Compound; System; Theory; Remark; Barrier height relative to the separated reactants [eV]
(101) α-cristobalite SiO₂ bearing 4.9 NH₂ groups per nm²; etch step (*O)3Si(NH2) + HCl(g) → (*O)3SiCl + NH3(g) (HCl replacing NH2), A_cell = 1.63 nm²; HSE06-D3(BJ)//r2SCAN+rVV10 with a ωB97M-V cluster correction; "r2SCAN+rVV10 missed its lab check on barriers; a higher saddle may lie on the way; a lower path may exist; the saddle covers only a later part of the step; the surface is metastable, as it has a lower form"; 0.47